Simulation summary

At the rev-vdW-DF2 level, an ordered monolayer of the alkyne C6H10 (Si-H* + R-C≡CH → Si-CH=CHR*, R = butyl) on H/Si(110) (1 ML, on-top sites) (4.79 molecules per square nanometre, with 2 in the computational cell) (remark: not checked against measurements) shows a ΔE$_{rxn}$ per molecule (vs uncoated surface + gas, negative if favourable) of -2.25 eV and a reaction energy per unit area relative to the uncoated surface and gas-phase molecules (negative = favorable) of -10.8 eV/nm².

According to HSE06, N on C's site next to N on C's site in 4H-SiC in P63mc (in its lowest form at each charge) (remark: not checked against measurements) has a relaxation volume of the defect with charge 0 of -0.7 Å³, a rate of change of formation energy with (001) in-plane biaxial tensile strain at charge 0 of -64 meV/%, a strain derivative of the defect formation energy for uniaxial stress along [100] (tensile strain positive), charge state 0, minimum over defect orientations of -62 meV/% and a dE_f/dε for uniaxial stress ∥ [100] (ε > 0 in tension, q = 0, max. over orientations) of 49 meV/%.

According to HSE06 ΔSCF on r2SCAN geometries, C on O's site next to Ta on Hf's site in HfZrO4 in Pc (polar orthorhombic phase, Hf and Zr in alternate (001) planes, charge -3, on the O site with 2 Hf at 2.13 to 2.25 Å and 2 Zr at 2.13 to 2.26 Å, atom: Ta with 1 C at 1.98 Å and 5 O at 2.11 to 2.27 Å, part of the defect) (remark: such values missed their lab check, which had only other elements; the frozen core may make Ta's shifts 10 to 20% too large) has a Ta 4f core-level binding energy shift relative to substitutional Ta on the Hf site in charge state +1 of -4.07 eV.

At the r2SCAN+rVV10//rev-vdW-DF2 level, the reaction 1/4 [Al(CH3)2Cl]2(g) + 1/4 [CuCl]4(g) → Cu(s) + 1/2 AlCl3(g) + CH3(g) (remark: this method missed its lab check, putting depositions too far uphill) shows an electronic energy of reaction of 0.80 eV, a reaction Gibbs energy at 200 °C with all gaseous species at partial pressures of 1 bar of 0.07 eV, a reaction Gibbs energy at 300 °C with all gaseous species at partial pressures of 1 bar of -0.05 eV and a reaction Gibbs energy at 400 °C with all gaseous species at partial pressures of 1 bar of -0.18 eV.

At the r2SCAN+rVV10 on rescaled r2SCAN geometries level, O at a vacancy trap on the B sublattice of HfB$_2$ (hafnium diboride) in P6/mmm, no. 191 (remark: not checked against measurements) shows a log10 of the vacancy concentration per host atom required to trap 50% of the O at 100 °C of -41.0, a log10 of the vacancy concentration per host atom required to trap 50% of the O at 400 °C of -23.1 and a log10 of the vacancy concentration per host atom required to trap 50% of the O at 800 °C of -14.8.

According to r²SCAN, an O atom (bonded to 1 In and 2 Zn; 3.44 Å from the defect) at an O vacancy (charge 0; the missing O was bonded to 1 In and 3 Zn; nearest metals In at 1.5 Å, Zn at 1.9 Å, Zn at 2.2 Å, Zn at 2.9 Å and Zn at 3.3 Å) in amorphous In-Zn oxide (In:Zn = 1:1) (remark: such values missed their lab check; a learned potential made the glass) has a ¹⁷O quadrupolar coupling constant C_Q of 2.56 MHz and an electric field gradient asymmetry parameter of 0.34.

According to G0W0@r2SCAN + r2SCAN relaxation energies, a phosphorus atom occupying a nitrogen lattice site (P$_{\mathrm{N}}$) in Al$_7$BN$_8$ in Cm, no. 8 (ordered alloy, substitution at a 2a site surrounded by 1 boron and 3 aluminum atoms, on average 1.83 Å away) (remark: an unsure finite-size correction; the host's gap may be too narrow; not converged with the cell's size; not checked against measurements) has a (6+/4+) transition level above the valence band of 1.12 eV and a (4+/2+) transition level above the valence band of 1.27 eV.

At the r2SCAN with HSE06 band edges level, a calcium atom occupying a lithium lattice site (Ca$_{\mathrm{Li}}$) in ferroelectric lithium niobate (μ$_i$ = μ$_i$(pure element) for every species) (remark: not checked against measurements) shows a formation energy with the Fermi level at midgap of -2.54 eV and a thermodynamically stable charge state at E$_F$ = E$_{VBM}$ + E$_g$/2 of 1 e.

According to r²SCAN, an O atom (bonded to 2 Ga and 1 Zn; 2.75 Å from the defect) at an O vacancy holding two H (charge 0; as two H on metals; the missing O was bonded to 2 Ga and 1 Zn; nearest metals Ga at 1.7 Å, Ga at 1.9 Å, Zn at 2.0 Å, Zn at 3.0 Å and Ga at 3.1 Å) in a-Ga-Zn-O (cation ratio Ga:Zn = 2:1) (remark: such values missed their lab check; a learned potential made the glass) has a ¹⁷O quadrupolar coupling constant C_Q of 5.28 MHz and an electric field gradient asymmetry parameter of 0.46.

According to RPBE//rev-vdW-DF2, the reaction ZrF$_4$* + SiCl$_3$* → ZrF$_3$* + SiCl$_3$F* on Si-terminated ZrSi$_2$(021) (axes c < a < b) (remark: this method puts whole depositions too far uphill) has a ΔE$_r$ (each adsorbed species calculated separately) of 0.22 eV.

At the RPBE ΔSCF on r2SCAN+rVV10 geometries level, a surface Ni atom (bonded to 4 Si, and to C and Pt of the adsorbate; 0.3 Å above the adsorbate-free surface's top heavy atom) beside reacted Pt(MeCp)Me3 (split into C2H6Pt (on Ni and Si), C6H7 (on Ni and Si) and CH3 (on Si)) on bare NiSi(010), in the setting Pnma, whose b is the shortest axis (coverage 0.89 per nm²) (remark: its lab check passed, but had no case like this; the thin slab distorts; the surface is metastable, as it has a lower form; its calibration, in a metal, may not carry over; other products may be lower) shows a BE(Ni 2p3/2) relative to the Fermi edge with single-line experimental calibration of 852.84 eV.

At the HSE06-D3(BJ)//r2SCAN+rVV10 with a CCSD(T) cluster correction level, the etch step (*N)2(*NH)SiCl + H2O(g) → (*N)2SiCl(OH)···*NH2 (H2O adding across the Si-N back bond (to *NH)) on β-Si3N4(0001) with 6.0 Cl and 6.0 NH per nm² (1.50 nm² cell) (remark: not checked against measurements; other bonds change too; the product isn't quite the equation's) shows an E$_{rxn}$ (product minus isolated reactants) of 0.18 eV.

According to rev-vdW-DF2//r2SCAN+rVV10, the reaction Zn* + 2 F* + 2 Sn(acac)2(g) → Zn vacancy + Zn(acac)2(g) + 2 SnF(acac)(g) at a top Zn atom (originally bonded to 5 F) on (101) ZnF$_2$ surface (1.32 nm^2 surface supercell) (remark: r2SCAN+rVV10 missed its lab check on which materials etch) has an overall reaction energy per atom removed of 1.68 eV.

According to HSE06 on r2SCAN+rVV10 geometries, ZrO$_2$:Y (Pca2₁, 12.5% cation-site substitution, 3.12% of O sites vacant for charge balance) (Zr$_{28}$Y$_4$O$_{62}$ SQS supercell, one configuration, matched to the polar phase's (001) plane at 0% biaxial strain, own lowest-energy orientation) (remark: not checked against measurements; a more distorted form of the stress-free polar phase is lower) has a shift of the highest occupied level from its position in the polar Pca2_1 film, using anion alignment of 0.00 eV and a CBM position referenced to the CBM of the polar Pca21 film, using anion alignment of 0.00 eV.

At the optB88-vdW//rev-vdW-DF2 level, RuOF$_4$ on the (0001) surface of ruthenium precovered with 7.9 CO species per nm² (cell cross-section 1.02 nm^2) (remark: the same calculation in rev-vdW-DF2 missed its lab check on clean surfaces) shows an adsorption energy E$_{ads}$ (negative = bound) of -3.87 eV and a change in adsorption energy relative to the clean surface (positive = weaker binding) of 0.82 eV.

According to r2SCAN molecular dynamics, the recoil ejection of F from the surface of initially bare MgO(100), then modified (O replaced by 2 F: 0.7 per nm²) (kick along the outward normal to the F atom, which has 2 F-Mg bonds to the surface and is outermost, 1.41 nm² cell at 0 K) (remark: not checked against measurements; it probably comes clear as an ion, and the cost of making it neutral is counted) has a min. recoil energy required for ejection of 7.11 eV and a ratio of threshold recoil energy to frozen-atom removal energy of 1.03.

According to optB88-vdW//rev-vdW-DF2, the reaction Al(CH$_3$)$_3$* → Al(CH$_3$)$_2$* + CH$_3$* on Al/Ir-terminated IrAl(110) precovered with 7.8 Cl per nm² (cell cross-section 1.02 nm^2) (remark: the same calculation in rev-vdW-DF2 missed its lab check on clean surfaces' barriers; the layer rearranges into a higher form than its reference, and a lower one may exist; only an estimate, as no saddle converged) has a reverse reaction barrier with respect to separately adsorbed products of 0.34 eV.

At the r²SCAN level, interstitial B in ZrN in Fm-3m (most stable site, B takes a site of N and pushes that atom out, B next to 1 N, host N displaced off the lattice sites) (remark: rough, from a coarse k-mesh) shows a trace of the relaxation volume tensor of 13.7 Å³.

At the r2SCAN on HSE06 geometries level, a palladium atom occupying an indium lattice site (Pd$_{\mathrm{In}}$) in cubic indium oxide (charge 0, spin 1/2, on the In site with 6 O at a mean 2.18 Å, about Ci symmetry, nucleus: Pd with 6 O at 2.06 to 2.27 Å, part of the defect and with the most spin) shows a site spin magnetisation (Voronoi-cell integration) of 0.627 electrons.

At the r²SCAN level, an In atom (bonded to 5 O; 3.64 Å from the defect) at interstitial H (charge +1; as a hydroxyl; nearest metals Ga at 2.4 Å, Ga at 2.5 Å, In at 2.5 Å, Ga at 2.6 Å and In at 2.8 Å) in a-In-Ga-O (cation ratio In:Ga = 1:2) (remark: not checked against measurements; a learned potential made the glass; without the cell's charged background, about 0.2 eV higher per unit of positive charge; with the core hole its sign may differ) shows an In 1s binding energy shift without final-state effects, relative to the In average in the defect-free film of -0.09 eV and a change in the atom's initial-state In 1s binding energy on introducing the defect of 0.17 eV.

According to harmonic transition-state theory on RPBE//rev-vdW-DF2, the surface reaction CH$_3$CH(CH$_3$)OH_ads → CH$_3$CH(CH$_3$)O_ads + H_ads on Rh(111) with 3.0 × 10¹⁴ cm⁻² of preadsorbed CH$_2$CHCH$_2$ (cell cross-section 1.01 nm^2) (remark: may be too fast, as any rise to the separated fragments isn't counted; the reactant is unbound in this method, so this means little) has a log10 of the rate constant of the forward reaction in s⁻¹ at 200 °C of 1.0, a log10 of the rate constant of the forward reaction in s⁻¹ at 300 °C of 2.9 and a log10 of the rate constant of the forward reaction in s⁻¹ at 400 °C of 4.2.

At the binary-encounter-Bethe (BEB) theory on G0W0 levels//ωB97X-D3(BJ) level, gaseous WO(OH) (name: hydroxooxotungsten) (remark: not checked against measurements) shows an electron-impact ionization rate constant (Maxwellian EEDF, T$_e$ = 2 eV) of 3.9e-16 m³/s, an electron-impact ionization rate constant (Maxwellian EEDF, T$_e$ = 3 eV) of 2.7e-15 m³/s, an electron-impact ionization rate constant (Maxwellian EEDF, T$_e$ = 5 eV) of 1.5e-14 m³/s and an electron-impact ionization rate constant (Maxwellian EEDF, T$_e$ = 10 eV) of 6.9e-14 m³/s.

At the r2SCAN-D4//ωB97X-D3(BJ) level, the gas-phase dissociation MnCp(CO)(NCMe) → Mn(CO)(NCMe) + Cp (NCMe: acetonitrile) (remark: not checked against measurements; a ground state's spin is unsure) shows a bond strength (BDE, 0 K) of 3.11 eV.

According to r2SCAN with half a core hole, an O atom (neighbours Ga at 1.83 Å (which has 4 O), Ga at 1.86 Å (5 O), In at 2.16 Å (6 O)) in a-In-Ga-O (cation ratio In:Ga = 1:1) (quenched, defect-free, sample ID 6, 1 eV broadening applied, energy calibrant: measured ZnO peak) (remark: not checked against measurements; a learned potential made the glass) has a peak absorption cross section at the oxygen K edge (1st peak out of 2) of 0.91 Mb and an O K-edge XAS peak cross-section (peak 2 of 2) of 1.16 Mb.

At the HSE06 level, a zinc interstitial (Zn$_{\mathrm{i}}$) in BN (boron nitride) in F$\bar{4}$3m, no. 216 (in the most stable geometry along its diffusion pathway) (remark: not checked against measurements) shows a relaxation volume of the defect with charge 0 of 20.5 Å³.

At the PBEsol ΔSCF on r2SCAN+rVV10 geometries level, an O atom (bonded to O and Hf of the surface; accepting an H bond from O) of adsorbed atomic O on hydroxylated monoclinic HfO$_2$(001) surface (7.6 bridging OH/nm²) (adsorption density 0.95 nm⁻²) (remark: its lab check passed, but had no case like this; less sure, as electrons probably drifted into a level that the hole pulls down) shows a BE(O 1s) relative to E$_{vac}$ of the surface prior to adsorption (single-line experimental calibration) of 536.81 eV and an E$_B$(O 1s) − E$_B$(substrate O 1s) of 1.40 eV.

At the r2SCAN+rVV10 on rev-vdW-DF2 geometries level, an ordered monolayer of the amine C6H7N (R-NH2 → RNH2*, R = phenyl) on clean Mo(110) (3.58 molecules per square nanometre, with 1 in the computational cell) (remark: not checked against measurements; a ring has leant over, and binds through its carbons) shows a ΔE$_{rxn}$ per molecule (vs uncoated surface + gas, negative if favourable) of -1.65 eV.

At the rev-vdW-DF2 level, the band of the antisymmetric C-H stretch of CH3 bonded to Si and W (2 modes per cell) at the reacting site after the step SiMe3(NMe2) → SiMe3* + NMe2* on bare W(110) (1.1 nm² cell) (remark: not checked against measurements; the product may have lower forms) shows a per-cell infrared absorption intensity for light polarized normal to the surface of 0.0 km/mol.

According to LAK on r2SCAN geometries, an H atom (neighbours Ga at 1.61 Å (which has 3 O); nearest O at 2.68 and 2.79 Å) at an O vacancy holding one H (charge 0; as H on metal; the missing O was bonded to 2 In and 1 Ga; nearest metals Ga at 2.1 Å, In at 2.4 Å, In at 2.8 Å, In at 3.2 Å and In at 3.5 Å) in amorphous In-Ga-Zn oxide (In:Ga:Zn = 10:1:1) (remark: a learned potential made the glass; it may ionize in a larger cell; this form is never the stable one in HSE06) has a s contribution to the local spin moment in the PAW sphere of 0.007 electrons.

At the r2SCAN on HSE06 geometries level, a palladium atom occupying a gallium lattice site (Pd$_{\mathrm{Ga}}$) in monoclinic gallium oxide (charge 0, spin 1/2, on the Ga site with 6 O at a mean 2.00 Å, about C1 symmetry, nucleus: O with 2 Ga at 1.81 to 1.89 Å and 1 Pd at 2.17 Å, 2.17 Å from the atom with the most spin) (remark: in a test radical the isotropic part was over 25% off the all-electron value) shows a ¹⁷O hyperfine coupling (A$_{xx}$ + A$_{yy}$ + A$_{zz}$)/3 of -96.4 MHz and an anisotropic ¹⁷O hyperfine coupling constant b (A∥ = a + 2b) of -26.5 MHz.

According to PBEsol + Landauer transport, Cu at the Σ9 (221)[1$\bar{1}$0] symmetric tilt grain boundary in fcc Ir (on Ir sites, solute coverage 2.25 atoms/nm²) (remark: the same calculation in r2SCAN missed its lab check on pure metals' clean boundaries; may not be converged) has a Δγ$_{GB}$ (specific resistance change from the clean GB) of 0.038 fΩ m², a Sharvin-corrected specific resistance of 0.648 fΩ m², a mean electron reflection probability of 56.2 % and an areal Landauer conductance of 0.8665 ×10¹⁵ S/m².

According to ωB97M-V/C-PCM//B3LYP-D4, the aqueous reaction H3PO4 + Sc(OH)2(NHScF2(H2O))(H2O) → ScF2(OP(O)(OH)2)(H2O) + Sc(OH)2(NH2)(H2O) (1 M undissociated species in pure water, implicit solvent only) (remark: checked against only a few measurements) has a Gibbs free energy change for the reaction at 25 °C of -89.8 kJ mol⁻¹.